Computed values

α-cristobalite SiO2(101) surface with 4.9 single silanol groups per nm², band of the C-H stretch of CH bonded to two C and O (one mode per cell) at the reacting site after the step O-SiMe3* + AlMe2(OiPr) → O-AlMe(OiPr)* + SiMe4 (earlier: SiMe3(NMe2) binds at O-H and loses NMe2 as HNMe2), 1.6 nm² cell by rev-vdW-DF2 (remark: such values missed their lab check in r2SCAN+rVV10; the product may have lower forms) → harm. freq. 2868 cm^-1